DFT results

formula & symmetry & system & functional & remark & result \\
\hline
Ca$_3$Ge$_4$Ir$_4$ & I$\bar{4}$3m & neutral vacancy on the calcium sublattice, calculated in a cell of 33 atoms & SG4 & - & density of states within about 0.4 eV of the Fermi level 0.446 states/eV per atom \\
ordered PtSe$_{1.5}$S$_{0.5}$ & P2/m & - & rev-vdW-DF2 & - & density of states within about 0.4 eV of the Fermi level 0.205 states/eV per atom; energy of mixing from PtS2 and PtSe2 in the R-3m structure 4.544 meV/atom \\
GaMn & R$\bar{3}$m & rhenium at the manganese position (site 1 of 3), substituted fraction x = 1/13 & r2SCAN & doubtful & density of states within about 0.4 eV of the Fermi level 0.613 states/eV per atom; spin polarisation near the Fermi level -31.02 %; net spin moment of the cell 36.76 μB; largest spin moment on one atom 3.391 μB \\
B$_4$GaP$_5$ & R3m & - & optB86b-vdW & - & density of states within about 0.4 eV of the Fermi level 0.089 states/eV per atom \\
C$_4$HfSi$_2$Ta & P3m1 & nitrogen at the carbon position (next to 3 Hf and 1 Ta), 6.25% N-doped & r2SCAN+SOC & - & density of states within about 0.4 eV of the Fermi level 0.222 states/eV per atom \\
NbAu2 & P6/mmm & Mn substituting for Nb, 1 in 9 & PBEsol & - & density of states within about 0.4 eV of the Fermi level 0.388 states/eV per atom; spin polarisation near the Fermi level 6.66 %; largest spin moment on one atom 3.865 μB \\
N$_2$Sc$_3$Sn$_2$Zr & P3m1 & neutral vacancy on the tin sublattice (next to 3 Sc, 6 Sn and 3 Zr), calculated in a cell of 32 atoms & HSE06 & - & density of states within about 0.4 eV of the Fermi level 0.362 states/eV per atom \\
TiTaNb2C3 & R3m & - & r2SCAN & - & density of states within about 0.4 eV of the Fermi level 0.418 states/eV per atom \\
CoRu$_3$Ta$_2$ & R$\bar{3}$m & - & OFR2 & - & density of states within about 0.4 eV of the Fermi level 1.196 states/eV per atom \\
GaGe$_4$Rh$_3$Y$_2$ & P$\bar{4}$m2 & - & PBEsol & - & density of states within about 0.4 eV of the Fermi level 0.475 states/eV per atom \\
BaCuSn & P4/nmm & lanthanum at the barium position, substituted fraction x = 1/8 & MVS & - & density of states within about 0.4 eV of the Fermi level 0.512 states/eV per atom \\
ordered Ba$_{0.5}$Sr$_{0.25}$Ca$_{0.25}$ & F$\bar{4}$3m & neutral barium-on-calcium antisite, calculated in a cell of 32 atoms & PBEsol & - & density of states within about 0.4 eV of the Fermi level 1.399 states/eV per atom \\
LaSc2O4 & Fd-3m & neutral Sc vacancy, 56-atom cell & HSE06 & - & density of states within about 0.4 eV of the Fermi level 0.258 states/eV per atom \\
TaMoC2 & P-6 & neutral Ta vacancy (site 2 of 3), 36-atom cell & HSE06 & - & density of states within about 0.4 eV of the Fermi level 0.275 states/eV per atom \\
Al$_3$CuPt$_2$ & P$\bar{4}$m2 & - & HSE12 & - & density of states within about 0.4 eV of the Fermi level 0.299 states/eV per atom \\
AsCuGeTe & R3m & - & r2SCAN & - & density of states within about 0.4 eV of the Fermi level 0.273 states/eV per atom \\
BaGe3 & I4/mmm & - & HSEsol & - & density of states within about 0.4 eV of the Fermi level 0.338 states/eV per atom \\
IrNi$_2$Zn$_3$Zr$_3$ & P$\bar{6}$2m & cobalt at the nickel position, substituted fraction x = 1/6 & r2SCAN & - & density of states within about 0.4 eV of the Fermi level 0.673 states/eV per atom \\
dititanium carbide & P$\bar{3}$m1 & neutral interstitial titanium, calculated in a cell of 27 atoms & PBEsol & - & density of states within about 0.4 eV of the Fermi level 0.886 states/eV per atom \\
CuSr$_2$ & Pnma & lanthanum at the strontium position (site 1 of 2), substituted fraction x = 1/16 & HISS & - & density of states within about 0.4 eV of the Fermi level 0.726 states/eV per atom \\
CN$_2$Ti$_2$V & I4mm & - & r2SCAN+rVV10 & - & density of states within about 0.4 eV of the Fermi level 0.466 states/eV per atom \\
CoMoP$_2$ & P6$_3$/mmc & neutral molybdenum-on-phosphorus antisite, calculated in a cell of 32 atoms & HSE06 & - & density of states within about 0.4 eV of the Fermi level 0.267 states/eV per atom \\
MoS$_8$WZr$_2$ & Pmm2 & selenium at the sulfur position (next to 2 Mo and 1 Zr), substituted fraction x = 1/16 & GFN1-xTB (tight binding) & - & density of states within about 0.4 eV of the Fermi level 0.512 states/eV per atom \\
T′-phase lanthanum copper oxide & - & selenium at the copper position, substituted fraction x = 1/5 & vdW-DF-C09 & - & density of states within about 0.4 eV of the Fermi level 0.217 states/eV per atom \\
beta-W-type InNb$_3$ & - & chromium at the niobium position, substituted fraction x = 1/24 & PBEsol & - & density of states within about 0.4 eV of the Fermi level 1.244 states/eV per atom; spin polarisation near the Fermi level -3.56 %; largest spin moment on one atom 2.319 μB \\
Rh$_2$YZn$_3$ & P6/mmm & aluminum at the zinc position, substituted fraction x = 1/18 & WC & - & density of states within about 0.4 eV of the Fermi level 0.646 states/eV per atom \\
AgCu$_6$ & I4/mmm & - & HSE06 & - & density of states within about 0.4 eV of the Fermi level 0.231 states/eV per atom \\
La$_3$SSb$_2$ & P$\bar{3}$m1 & neutral sulfur-on-antimony antisite, calculated in a cell of 24 atoms & MS-PBEl & - & density of states within about 0.4 eV of the Fermi level 0.379 states/eV per atom \\
Cu$_5$Ge & R32 & - & r2SCAN & - & density of states within about 0.4 eV of the Fermi level 0.260 states/eV per atom \\
CsCl-type InRh & Pm$\bar{3}$m & cadmium at the indium position, substituted fraction x = 1/16 & vdW-DF-cx & - & density of states within about 0.4 eV of the Fermi level 0.480 states/eV per atom \\
BLa$_2$Pd$_6$ & P$\bar{3}$m1 & neutral interstitial boron, calculated in a cell of 27 atoms & HSE06 & - & density of states within about 0.4 eV of the Fermi level 0.204 states/eV per atom \\
Mo$_2$S$_7$Sn$_2$Te & Cm & niobium at the molybdenum position, substituted fraction x = 1/6 & HSE06 & - & density of states within about 0.4 eV of the Fermi level 0.199 states/eV per atom \\